DFT results

crystal & space group & system & method & remark & result \\
\hline
Nb$_{5}$Al(010) & Cmmm & thickness t = 20.4 Å & HSE & - & density of states N(E) averaged over approximately E$_{F}$ ± 0.2 eV 0.767 states/eV per atom \\
W$_{6}$Mo & Fmmm & - & r²SCAN & - & density of states N(E) averaged over approximately E$_{F}$ ± 0.2 eV 0.439 states/eV per atom \\
WFe$_{5}$Al$_{4}$ & P4/mmm & - & HSE & - & density of states N(E) averaged over approximately E$_{F}$ ± 0.2 eV 0.323 states/eV per atom; spin polarisation near the Fermi level -33.20 %; highest spin moment of any atom 2.896 μB \\
MgCuS$_{2}$ & P3m1 & - & HSE & - & density of states N(E) averaged over approximately E$_{F}$ ± 0.2 eV 0.390 states/eV per atom; mean carrier speed at the Fermi energy 5.010 10⁵ m/s \\
double perovskite Ba$_{2}$CaReO$_{6}$(100) & I4/m & thickness t = 8.8 Å & r2SCAN+SOC & - & density of states N(E) averaged over approximately E$_{F}$ ± 0.2 eV 0.499 states/eV per atom \\
Pt$_{2}$Pd$_{8}$Sn(001) & C2/m & thickness t = 17.8 Å & GGA-PBEsol & - & density of states N(E) averaged over approximately E$_{F}$ ± 0.2 eV 1.375 states/eV per atom \\
V10Mo & C2/m & (001) surface, 16.8 Å film & GGA-PBEsol & - & density of states N(E) averaged over approximately E$_{F}$ ± 0.2 eV 1.522 states/eV per atom \\
PtAg & - & thin (10$\bar{1}$1)-oriented layer, ~9 Å slab cut parallel to the {20-21} planes of the hexagonal parent structure & GGA-PBEsol & - & density of states N(E) averaged over approximately E$_{F}$ ± 0.2 eV 0.830 states/eV per atom \\
Pd2Ni & Immm & (010) surface, 9.2 Å film & r2SCAN+rVV10 & - & density of states N(E) averaged over approximately E$_{F}$ ± 0.2 eV 1.069 states/eV per atom; spin polarisation near the Fermi level -67.51 %; highest spin moment of any atom 1.163 μB \\
Y$_{2}$Sc$_{2}$Ge$_{2}$N(100) & I4/mmm & thickness t = 10.6 Å & r²SCAN & - & density of states N(E) averaged over approximately E$_{F}$ ± 0.2 eV 0.468 states/eV per atom \\
PdPtGe(11$\bar{2}$0) & P3m1 & thickness t = 6.1 Å & v2-sregTM & - & density of states N(E) averaged over approximately E$_{F}$ ± 0.2 eV 0.587 states/eV per atom \\
BaMg2 & P63/mmc & (10-10) surface, 17.0 Å film & r²SCAN & - & density of states N(E) averaged over approximately E$_{F}$ ± 0.2 eV 0.855 states/eV per atom \\
CrMoCN(11$\bar{2}$0) & P3m1 & thickness t = 7.0 Å & DFT-LDA & - & density of states N(E) averaged over approximately E$_{F}$ ± 0.2 eV 0.630 states/eV per atom \\
FePt4Pd & P4/mmm & (110) surface, 3.9 Å film & HSE & - & density of states N(E) averaged over approximately E$_{F}$ ± 0.2 eV 0.501 states/eV per atom; spin polarisation near the Fermi level -32.16 %; highest spin moment of any atom 3.780 μB \\
La$_{3}$Y$_{2}$(10$\bar{1}$1) & R$\bar{3}$m & thickness t = 9.3 Å & r²SCAN & - & density of states N(E) averaged over approximately E$_{F}$ ± 0.2 eV 1.625 states/eV per atom \\
MgIrRhAl(110) & F$\bar{4}$3m & thickness t = 6.4 Å & HSE12s & doubtful & density of states N(E) averaged over approximately E$_{F}$ ± 0.2 eV 0.466 states/eV per atom \\